First-principles data

- Be2GaAlSbAsTe2 (space group R3m, #160): G0W0 with spin-orbit coupling calculated band gap 1.37 eV
- ordered HfTe0.5S1.5 (space group C2/m, #12): hybrid DFT (HSE06) calculated band gap 0.54 eV